DFT results

- BAl6P6As (space group #160): HSE06 formation energy per atom -0.54 eV/atom
- ZnPb3SeTe3 (space group #8): r2SCAN formation energy per atom -0.49 eV/atom
- VCa2I6 (space group #162): LDA formation energy per atom -1.62 eV/atom
- LaAuAs (space group P63/mmc): PBEsol formation energy per atom -0.99 eV/atom
- Tl3Pd2 (space group #164): RPA@r2SCAN formation energy per atom -0.18 eV/atom
- AuMnTiHf (space group #99): r2SCAN formation energy per atom -0.29 eV/atom
- MgO (space group P42/mnm): r2SCAN+D3(BJ) formation energy per atom -2.87 eV/atom [expt.: MgO (Fm-3m): formation enthalpy = -3.118 eV/atom (298 K, microcrystal)]
- PdSrTe (space group #187): rev-vdW-DF2 formation energy per atom -1.07 eV/atom